First-principles data

Q: What does r²SCAN+rVV10 give for an MFM capacitor of P4mm-phase PbZr0.5Ti0.5O3 (001) with its O-terminated RuO2(101) top and bottom electrodes shorted (11 cation planes thick, ending in PbO, ordered alloy, rutile RuO2 strained to fit the film, single domain, at the interface that the polarization points away from) (remark: not checked against measurements; the electrode is strained by up to 5.5%; an interface reacted; the film reconstructed here)?
A: The interlayer spacing between the last cation layer of the film and the first electrode layer is 1.93 Å, the vertical buckling in the electrode's terminating layer at the interface is 0.31 Å, the Bader charge per unit area of the electrode half nearer the interface is 0.14 e/nm², the average net Bader charge of the outermost O in the film is -1.05 e and the height of the film's outermost O atom relative to its last cation plane is 1.04 Å.

Q: What does scalar-relativistic Hartree-Fock give for an isolated pair of neutral C and Bi atoms (lowest electronic state found, relative to the separate atoms) (remark: not checked against measurements; lacks spin-orbit coupling, which matters here)?
A: The pair interaction energy at an interatomic distance of 0.8 Å is 173.5 eV, the pair interaction energy at an interatomic distance of 0.9 Å is 110.5 eV, the pair interaction energy at an interatomic distance of 1 Å is 71.52 eV, the pair interaction energy at an interatomic distance of 1.1 Å is 46.44 eV, the pair interaction energy at an interatomic distance of 1.2 Å is 29.80 eV and the pair interaction energy at an interatomic distance of 1.3 Å is 18.64 eV.

Task: estimate the r²SCAN+rVV10//rev-vdW-DF2 result for CH3NC(CH3)NC(ads) → CH3CNCH3(ads) + CN(ads) on Cu(111) (remark: the same calculation in rev-vdW-DF2 missed its lab check).
Answer: activation energy from the adsorbed reactant 1.32 eV

Q: What does CCSD(T)//ωB97X-D3(BJ) give for the gas-phase dissociative ionization e⁻ + OEt → HCHO⁺ + CH3 + 2 e⁻ (parent molecule: ethoxyl radical) (remark: not checked against measurements; a structure keeps a stray imaginary mode)?
A: The reaction threshold energy from thermochemistry at 0 K is 11.31 eV.

Q: What does r²SCAN with half a core hole give for the mean spectrum of 8 random O atoms in amorphous In-Ga oxide (In:Ga = 1:1) (defect-free, quenched sample 4, 1 eV broadening, energy scale calibrated to ZnO's measured peak) (remark: not checked against measurements; a learned potential made the glass)?
A: The O K-edge absorption intensity at the top of peak 1 of 2 (as a cross section) is 0.83 Mb and the O K-edge absorption cross section at the 2nd of 2 peaks is 1.00 Mb.

Task: estimate the r²SCAN result for Si on Dy's site in Dy2O3 (Ia-3) (on the 24d site with 6 O neighbours at a mean 2.28 Å) (remark: this charge state isn't settled).
Answer: d_min(Si–O), q = +1 1.69 Å, distance of the Si atom from the lattice site, charge +1 0.36 Å, d_min(Si–O), q = 0 1.67 Å, distance of the Si atom from the lattice site, charge 0 0.38 Å, d_min(Si–O), q = -2 1.73 Å and distance of the Si atom from the lattice site, charge -2 1.09 Å

Task: estimate the ωB97M-V/SMD//B3LYP-D4 result for the intermediate in the aqueous cleavage of the Si-Br bond of Si(SiH3)3-Br (a cluster model of silicon after a halogen's etch) by HF (1 further explicit water, etchant at 1 mol/L, associative path; at this point: adduct).
Answer: Wiberg bond order (WBO) of the silicon–bromine bond to the leaving group 0.31, central Si atomic charge (IAO) 0.39 e, IAO charge on the leaving Br -0.66 e and WBI(Si–F, new bond) 0.40

Q: What does LAK on r²SCAN geometries give for an In atom (bonded to 7 O; to 6 O without the defect; 3.69 Å from the defect) at interstitial H (charge -1; as H on metal; nearest metals In at 1.9 Å, In at 1.9 Å, In at 3.0 Å, In at 3.1 Å and In at 3.4 Å) in amorphous In-Zn-O with In:Zn = 2:1 (remark: such values missed their lab check, which had only other elements; a learned potential made the glass; the structure isn't a minimum in HSE06; usually not the lowest form at this charge)?
A: The indium-115 quadrupolar coupling C_Q is -199 MHz.

Task: estimate the r²SCAN+rVV10 result for the etch step (*O)2SiF2 + HCl(g) → (*O)SiClF2 + *OH (HCl breaking the Si-O back bond) on (0001)-oriented α-quartz (SiO2) with surface fluorine at an areal density of 9.7 atoms/nm² (supercell cross-section 1.44 nm²) (remark: this method missed its lab check on barriers).
Answer: Ea (from the adsorbed state) 1.43 eV, E(TS) − E(separated reactants) 1.22 eV, back-reaction barrier 0.67 eV and effective activation energy Ea,eff (greatest rise from any state to any later state) 1.43 eV

Task: estimate the LAK on r²SCAN geometries result for an In atom (neighbours O at 2.05, 2.09, 2.17, 2.22 and 2.23 Å; nearest metal Ga at 3.08 Å; 4.29 Å from the defect) at an O vacancy (charge +1; the missing O was bonded to 2 Ga and 1 Zn; nearest metals Ga at 1.8 Å, Ga at 1.8 Å, Zn at 2.7 Å, Ga at 3.5 Å and Zn at 3.5 Å) in amorphous oxide with a metal composition of In:Ga:Zn = 2:3:1 (remark: a learned potential made the glass; this form is never the stable one in HSE06).
Answer: s-orbital spin population in the atom's PAW sphere -0.002 electrons, atomic p spin population (PAW sphere) -0.002 electrons and atomic d spin population ρd within the PAW radius 0.000 electrons

Task: estimate the harmonic transition-state theory on r²SCAN+rVV10//rev-vdW-DF2 result for the reaction C2H5* → CH3CH* + H* on Si-terminated MnP-type RhSi(011) (axes b < a < c) (remark: the same calculation in rev-vdW-DF2 missed its lab check on barriers).
Answer: log10 of the forward rate constant in s⁻¹ at 200 °C 0.6, log10 of the forward rate constant in s⁻¹ at 300 °C 2.6, log10 of the forward rate constant in s⁻¹ at 400 °C 4.1 and base-10 logarithm of the per-site reverse rate constant in s⁻¹ at 300 °C and unit coverages 8.9

Task: estimate the LAK + Boltzmann transport result for bcc Mo(111) surface with one F adatom per surface cell (surface cell area 155 Å²) (remark: the same calculation in r2SCAN missed its lab check).
Answer: non-specularity 1 − p of electron scattering (0 if specular) 0.946, Δρ·d per surface, thick-film limit 11.25 μΩ cm nm, non-specular (diffuse) scattering cross section per defect -0.3 Å² and Δ(ρd) at 1 defect/nm², relative to the clean surface -0.04 μΩ cm nm

Q: What does HISS give for oxygen interstitial defect in a-In-Ga-O, In/Ga = 1/5 (Fermi level at the conduction band edge, relative to ½O2) (remark: a learned potential made the glass; not checked against measurements, and a related check on crystals missed)?
A: The standard deviation of the formation energy over sites, charge state 0 is 0.15 eV and the standard deviation of the formation energy over sites, charge state -2 is 0.48 eV.

Q: What does RPBE ΔSCF on r²SCAN+rVV10 geometries give for a Cd atom (bonded to 2 C) of gaseous dimethylcadmium (CdMe2) (isolated-molecule calculation) (remark: its lab check passed, but lacked some of these elements; its calibration, in a metal, may not carry over)?
A: The EB(Cd 3d5/2) (E_vac = 0, calibrated to one experimental line) is 411.66 eV.

Task: estimate the scalar-relativistic PBE0 result for a two-atom system of uncharged Mg and Kr in free space (lowest-lying state found, measured from the free-atom dissociation limit) (remark: not checked against measurements).
Answer: pair interaction energy at an interatomic distance of 0.5 Å 906.2 eV, pair interaction energy at an interatomic distance of 0.6 Å 529.2 eV, pair interaction energy at an interatomic distance of 0.7 Å 312.6 eV, pair interaction energy at an interatomic distance of 0.8 Å 193.9 eV, pair interaction energy at an interatomic distance of 0.9 Å 127.5 eV and pair interaction energy at an interatomic distance of 1 Å 87.99 eV

Q: What does r²SCAN give for CoSi2 (Fm-3m) (fluorite-type structure, under a constant hydrostatic pressure of 4 GPa, in shear on (001) along [110], other stresses relaxed, stress and strain counted from the hydrostatic state) (remark: past the first instability in r2SCAN)?
A: The τ_true(γ = 14%) is 11.8 GPa.